Formula, Space group, Theory, Lowest optical phonon at the zone centre (negative if imaginary) [cm⁻¹]
Cd3ZnS2Te2, Pmm2, optB88-vdW, 23.21
tetragonal AgCuSn, No. 139, LDA, 65.67